* Cd4ZnS4Se in R3m: PBEsol electron effective mass 0.11 mₑ